Computed values

Na$_{3}$AgI$_{4}$ [P$\bar{4}$3m]
functional: r²SCAN
remark: doubtful: it includes the strain energy of another functional's geometry
ΔE$_{mix}$ vs. F$\bar{4}$3m AgI and F$\bar{4}$3m NaI: 6.594 meV/atom